mTASK run on trigonal AlGa2N2P (P3m1), (11-20) in-plane biaxial strain of -2% finished: calculated band gap = 0.00 eV
hybrid DFT (HSE06) run on rhombohedral AlGe2O6Ta (R-3m) finished: calculated band gap = 3.27 eV
r²SCAN+D3(BJ)-ATM run on monoclinic Li2STe (Cm) finished: calculated band gap = 0.83 eV
HSEsol run on tetragonal GaNi2Pd (P4/mmm), (110) in-plane biaxial strain of -1.6% finished: calculated band gap = 0.00 eV
revTPSS run on monoclinic MoRe2S5Te (Cm) finished: calculated band gap = 0.00 eV
HSEsol run on tetragonal Al2PtRu (P4/mmm) finished: calculated band gap = 0.00 eV
DFT (r2SCAN) run on AuCd-type IrMo, uniaxial [001] strain of -3%, laterally clamped finished: calculated band gap = 0.00 eV [lab value: unstrained IrMo (Pmma): band gap 0 eV (a metal, no gap)]
hybrid DFT (HSE06) run on monoclinic Ca2Ga3Si (Cm) finished: calculated band gap = 0.00 eV
B1WC run on rutile hafnium(IV) oxide finished: calculated band gap = 5.38 eV [lab value: HfO2 (phase not stated): band gap 5.8 eV]
hybrid DFT (HSE06) run on rhombohedral CHfNTi (R3m), constrained to the VTiCN lattice finished: calculated band gap = 0.00 eV
BLYP run on Ag3NiIn2 (Pm) finished: calculated band gap = 0.00 eV
DFT-PBEsol run on rhombohedral As2BaO11Ta2 (R-3m), (11-20) in-plane biaxial strain of -2.4% finished: calculated band gap = 2.77 eV